DFT results

Task: estimate the r2SCAN+rVV10 result for a 5-layer stack of WS2 in AbA BaB AcA CaC AcA stacking (bottom-up stacking notation, uppercase anions).
Answer: out-of-plane distance between the interfacial atomic planes of layers 1 and 2 from the bottom 3.133 angstrom, out-of-plane distance between the interfacial atomic planes of layers 2 and 3 from the bottom 3.116 angstrom, out-of-plane distance between the interfacial atomic planes of layers 3 and 4 from the bottom 3.124 angstrom and out-of-plane distance between the interfacial atomic planes of layers 4 and 5 from the bottom 3.133 angstrom